Computed values

- TlCr5Se8 in C2/m: DFT-r2SCAN formation energy -0.82 eV atom⁻¹
- C8H8N2O in P-1: r²SCAN+rVV10 formation energy -0.15 eV atom⁻¹
- cubic Ti3Bi in Pm-3n, cubic: DFT-r2SCAN formation energy -0.18 eV atom⁻¹
- hexagonal Mg3Rh2CuIn3 in P-62m, hexagonal: DFT-r2SCAN formation energy -0.31 eV atom⁻¹
- orthorhombic LiYbAs in Pnma, orthorhombic: DFT-r2SCAN formation energy -1.20 eV atom⁻¹
- RbPtSi in Cmce: DFT-r2SCAN formation energy -0.57 eV atom⁻¹
- Rb4CrS4 in P42/nmc: r²SCAN+rVV10 formation energy -1.24 eV atom⁻¹
- Cu3Al in Pmmm: DFT-r2SCAN formation energy -0.15 eV atom⁻¹ [observed: Cu3Al (phase not stated): formation enthalpy -16.8 kcal/mol (298 K)]
- monoclinic Fe2AuBr8 in C2/m, monoclinic: r²SCAN+U+rVV10 formation energy -0.43 eV atom⁻¹
- monoclinic LaCoN3 in C2/m, monoclinic: DFT-r2SCAN formation energy -0.61 eV atom⁻¹
- Zr3GeTe3 in I4132: r²SCAN+rVV10 formation energy -1.05 eV atom⁻¹
- perovskite CrPuO3: r²SCAN+U formation energy -3.02 eV atom⁻¹